Simulation summary

Formula, Space group, Functional, Elastic modulus C44 [GPa], Voigt-Reuss-Hill Poisson ratio ν_VRH, Polycrystalline P-wave velocity [km/s], Polycrystalline transverse sound velocity [km/s], Debye temperature derived from elastic moduli [K]
ZnSiO3, R3c, rigid-ion Morse (force field), 50.75, 0.326, 7.393, 3.761, 606.6